Computed values

crystal, space group, theory, density of states within about 0.4 eV of the Fermi energy [states/eV per atom]
AlCu2Ti3, P4/mmm, DFT-LDA, 1.078